Q: What does optB88-vdW//rev-vdW-DF2 give for the reaction Mo(PhEt)2* → Mo(cyclo[C(CHCH3)CHCHCHCHCH])(PhEt)* + H* on Mo(321) precovered with 7.8 O per nm² (1.67 nm² cell, PhEt: ethylbenzene) (remark: the same calculation in rev-vdW-DF2 missed its lab check on clean surfaces' barriers; it binds differently on the clean surface)?
A: The transition-state energy relative to that on the clean surface, both referenced to the gas phase is 3.21 eV.

Q: What does r²SCAN+rVV10//rev-vdW-DF2 give for the conversion of surface-bound H2O to surface-bound OH and one H adatom on Rh(111) with acac preadsorbed at an areal density of 1.9 nm⁻² (1.57 nm² cell, acac: acetylacetonate) (remark: the same calculation in rev-vdW-DF2 missed its lab check on clean surfaces' barriers; the slab's lower magnetic state isn't used; the clean surface's cell may differ in width)?
A: The transition-state energy relative to that on the clean surface, both referenced to the gas phase is -0.21 eV.

Task: estimate the rev-vdW-DF2 result for the reaction Ru(Me-amd)2(CO)2* → Ru(Me-amd)(CO)2* + Me-amd* on Ru(0001) precovered with 10.1 H per nm² (1.59 nm² cell, Me-amd: N,N'-dimethylacetamidinate) (remark: this method missed its lab check on clean surfaces' barriers; the search may have missed a lower arrangement of the layer; the clean surface was searched harder than the layer; it binds differently on the clean surface).
Answer: transition-state energy relative to that on the clean surface, both referenced to the gas phase 1.16 eV

Q: What does optB88-vdW//rev-vdW-DF2 give for the reaction H2O2* → OOH* + H* on Ir(111) precovered with 1.9 (EtCp) per nm² (1.61 nm² cell) (remark: the same calculation in rev-vdW-DF2 missed its lab check on clean surfaces' barriers; it binds differently on the clean surface; the clean surface's cell may differ in width)?
A: The transition-state energy relative to that on the clean surface, both referenced to the gas phase is -0.28 eV.